Calculations on an O atom (bonded to 2 In and 2 Zn; 3.67 Å from the defect) at interstitial H (charge -1; as H on metal; nearest metals Zn at 1.7 Å, In at 1.8 Å, Zn at 2.8 Å, In at 2.8 Å and Ga at 2.9 Å) in InGaZnO₄ in the amorphous state with LAK on r2SCAN geometries (remark: such values missed their lab check; a learned potential made the glass; usually not the lowest form at this charge) yield a ¹⁷O quadrupole coupling constant (C_Q) of -2.94 MHz.

Calculations on the reaction O-H* + HfI4 → O-HfI3* + HI at a full inhibitor layer of acetic acid (bound by AcOH + OH* → C2H3O2* + H2O; 3.4 per nm²), less one molecule per cell, on amorphous SiO2 with 4.1 OH per nm² (1.45 nm² cell) with HSE06-D3(BJ)//r2SCAN+rVV10 (remark: not checked against measurements; one patch of a glass that a learned potential made; the slab has a lower form) yield a ΔE, separated reactants → adsorbed products of -1.37 eV.

Calculations on hydrogen interstitial near the heterointerface of an amorphous HfO₂ film on amorphous InGaZnO₄ (1.0 Å into the amorphous InGaZnO4 from interface 2, bonded to 1 O at charge +1, bonded to 1 Hf + 1 In at charge -1, Fermi level at the VBM of amorphous InGaZnO4, against H2 molecules) with HSE06 (remark: one site in one model; includes a wider rearrangement of the stack; not checked against measurements) yield a defect formation energy in charge state -1 of 4.25 eV.

With scalar-relativistic MP2, we obtain for an isolated neutral Cr–Ta atom pair (lowest electronic state found, relative to the separate atoms) (remark: not checked against measurements; lacks spin-orbit coupling, which matters here; less sure, as one determinant describes the pair poorly; far from CCSD(T), as second order isn't enough) an interaction energy ΔE_int at 1.4 Å of 2.209 eV, an interaction energy ΔE_int at 1.5 Å of -4.808 eV and an interaction energy ΔE_int at 1.6 Å of -8.701 eV.

With LC-ωPBE-D3(BJ)/SMD//B3LYP-D4, we obtain for aqueous V-O scission with H₃PO₄ as the etching species (VO(OH)₂-OVO(OH)₂ cluster for V₂O₅) (3 further explicit waters, etchant at 1 mol/L, a path on which the metal first binds the new group) (remark: this method missed its lab check; the metal has fewer neighbors than in many solids, so may react far more easily than its film; the metal may hold too few waters; ωB97M-V's barriers on metals are below measured ones; forms with a further bridge, which can be much lower, were left out) an activation free energy at 25 °C (largest rise from the reactants or any earlier minimum) of 45.5 kJ mol⁻¹ and a common logarithm of the transition-state theory (TST) rate per bond per second in 1 molar etchant at 25 °C of 4.8.

With LAK on r2SCAN geometries, we obtain for an O atom (neighbours Zn at 1.89 Å (which has 3 O), Zn at 2.03 Å (4 O), Zn at 2.05 Å (4 O), In at 2.08 Å (5 O); 3.24 Å from the defect) at an O vacancy (charge +1; the missing O was bonded to 1 In, 1 Ga and 2 Zn; nearest metals Zn at 1.8 Å, Zn at 1.8 Å, In at 2.6 Å, Ga at 2.9 Å and Zn at 3.5 Å) in non-crystalline In–Ga–Zn oxide with [In]:[Ga]:[Zn] = 5:1:6 (remark: a learned potential made the glass; it may ionize in a larger cell; this form is never the stable one in HSE06) a Ns↑ − Ns↓ in the atom's PAW sphere of 0.004 electrons and a l = 1 projected spin population in the atom's PAW augmentation sphere of 0.030 electrons.

Calculations on Si→Al substitution (Si in place of Al) at the Σ3 (111)[11̄0] symmetric tilt GB in CsCl-structure IrAl (substituting on the most compressed Al site, one solute atom per 0.62 nm²) with r2SCAN (remark: not checked against measurements) yield a bulk-to-segregation-site energy difference for the solute, substitutional in bulk IrAl as reference (negative = exothermic segregation) of -1.06 eV.

With rev-vdW-DF2//r2SCAN+rVV10, we obtain for the etch step (*Si)2(*SiCl)SiCl + HCl(g) → (*Si)2SiCl2 + *SiHCl (HCl breaking the Si-Si dimer bond) on Si(100) 2×1 with both atoms of every dimer bearing one Cl (1.18 nm² cell) (remark: r2SCAN+rVV10 missed its lab check on barriers; a lower path may exist) an intrinsic activation energy (relative to the adsorbed reactant) of 1.58 eV, an ETS relative to the separated reactants of 1.44 eV, an activation barrier in the reverse direction of 1.48 eV and an effective activation energy Ea,eff (largest uphill climb from any state to a later one) of 1.58 eV.

Calculations on the surface reaction N(CH₃)₂(ads) + H₂O(ads) → HN(CH₃)₂(ads) + OH(ads) on Mo(321) with harmonic transition-state theory on r2SCAN+rVV10//rev-vdW-DF2 (remark: the same calculation in rev-vdW-DF2 missed its lab check on barriers) yield a log10 of the forward reaction rate per site in s⁻¹ at unit coverages and 200 °C of 7.2, a log10 of the forward reaction rate per site in s⁻¹ at unit coverages and 300 °C of 8.1, a log10 of the forward reaction rate per site in s⁻¹ at unit coverages and 400 °C of 8.6 and a base-10 logarithm of the per-site reverse rate constant in s⁻¹ at 300 °C and unit coverages of 3.9.

With HSE06 on r2SCAN geometries (VASP), we obtain for O on P's site at the intrinsic stacking fault on (111) in GaP (F-43m) (charge +1) (remark: not checked against measurements; uncertain by about 0.005 eV from the potential step across the fault) a dopant segregation energy at the site closest to the fault plane, taken from the side of the polar fault with the lower dopant energy, negative values meaning segregation is favored of -0.017 eV and a dopant segregation energy at the most favorable site near the fault, taken from the side of the polar fault with the lower dopant energy, negative values meaning segregation is favored of -0.029 eV.

With B2GP-PLYP-D3(BJ)//ωB97X-D3(BJ), we obtain for gaseous Ru(CO)3(OH2) (name: aquatricarbonylruthenium) (remark: not checked against measurements) a vertical ionisation energy (VIE) of 8.07 eV, an IE_ad of 7.25 eV, an EA_vert of 0.52 eV, an adiabatic electron affinity (AEA) with the anion as a loose complex of fragments of 1.32 eV and a vertical detachment energy of the anion (weakly bound fragments) of 2.64 eV.

With B2GP-PLYP-D3(BJ)//ωB97X-D3(BJ), we obtain for the gas-phase dissociation MoCp(OMe) → MoCp + OCH3 (remark: not checked against measurements) a 0 K bond dissociation energy of 5.13 eV.